Ba4Au5Ge3 (Cm), neutral Au vacancy (next to 3 Ge), 36-atom cell by HSE -> density of states within about 0.4 eV of the Fermi level 0.314 states/eV per atom
InSn$_{2}$Se$_{4}$ (I$\bar{4}$2d), neutral missing In atom, 28-atom cell by HSE -> density of states within about 0.4 eV of the Fermi level 0.255 states/eV per atom
CdZn5S5Se (Cm), neutral Zn vacancy (site 1 of 5), 36-atom cell, from the pure elements by GGA-PBEsol -> defect formation energy 3.62 eV
Ti$_{4}$MnCu (P4/mmm) by GGA-PBEsol -> density of states within about 0.4 eV of the Fermi level 1.313 states/eV per atom
CdInAsS(11$\bar{2}$0) surface (R3m), 8.5 Å film by r2SCAN+SOC -> computed smallest direct gap 1.642 eV
gadolinium diboride (P6/mmm) by HSE -> computed band gap 0.00 eV
ScGe2TaO8 (I-4), neutral O vacancy (site 2 of 2), 24-atom cell, from the pure elements by GGA-PBEsol -> defect formation energy 3.70 eV
KCNSe (P2$_{1}$/c), Na-for-K substitution, 1 in 8 by PBEsol+D3(BJ) (remark: doubtful: it includes the strain energy of another functional's geometry) -> substitution energy 0.37 eV
NbMoPt2Al4 (Pmm2), neutral Nb-on-Mo antisite, 32-atom cell by r²SCAN (remark: doubtful: a reported test of magnetic order or of stability may not show what is said of it) -> density of states within about 0.4 eV of the Fermi level 0.531 states/eV per atom
Co$_{3}$Sn$_{2}$ (R$\bar{3}$m), neutral Co-on-Sn antisite (6-fold site), 30-atom cell by r2SCAN+rVV10 -> density of states within about 0.4 eV of the Fermi level 0.613 states/eV per atom, spin polarisation near the Fermi level -37.70 %, net spin moment of the cell 30.05 μB, largest spin moment on one atom 2.136 μB
Sb$_{2}$AsS$_{2}$ (C2/m), two-dimensional (2D) nanosheet, 2 layers by r2SCAN+D3(BJ) -> cleavage energy 0.56 J/m2
AlB2-type magnesium diboride (P6/mmm), S-for-B substitution, 1 in 48 by r2SCAN+SOC -> density of states within about 0.4 eV of the Fermi level 0.198 states/eV per atom
TiNiSi$_{2}$, thin film exposing the (100) face, about 11 Å thick (on the ordered crystal's own axes), with Zr for the outermost Ti by r²SCAN -> density of states within about 0.2 eV of the Fermi level 0.648 states/eV per atom
ordered Zr$_{0.8}$Ti$_{0.2}$C(001) surface (I4/mmm), 11.5 Å film by GGA-PBEsol -> work function 4.19 eV
TaW$_{3}$Se$_{6}$Te$_{2}$ (P$\bar{6}$m2), neutral missing Te atom, 36-atom cell by LDA -> density of states within about 0.4 eV of the Fermi level 0.230 states/eV per atom
MnReAl (I4mm) by MACE-MPA-0 (machine-learned potential) -> energy of mixing from Mn2Al and Re2Al in the I4/mmm structure 7.25 meV/atom